DFT results

1. Al2LaLuO6 [P3m1]: PBEsol static permittivity 16.3
2. Cs2H6InNa [Fm-3m]: r²SCAN+D3(BJ)-ATM static permittivity 9.4
3. BaCl4 [P-1]: r²SCAN static permittivity 9.6
4. CdO8S2Sr [R-3]: r²SCAN static permittivity 9.0